First-principles data

With r2SCAN, we obtain for the monoclinic CuV4O11(1 0 0) surface (#8) (remark: may be polar) a surface formation energy of 0.61 J/m^2.